Simulation summary

Task: estimate the GGA-PBEsol result for BiCuSn [F-43m].
Answer: bulk modulus 70 GPa